Computed values

At the LDA on r²SCAN+rVV10 geometries level, a free-standing (001) film of 6 cation layers cut from polar orthorhombic (Pca21) HfO2 (polar axis c, 1×2 cell, with 2 × (OH⁻ added on the positive face and H⁺ added on the negative face), doped with 2 Lu for Hf and 1 O vacancy per 52 Å² cell, dopants in the outermost cation layer at the polarization's negative face) (remark: the same calculation in r2SCAN+rVV10 missed its lab check) shows a segregation energy from the film's middle (negative if favorable) of -0.252 eV per Lu.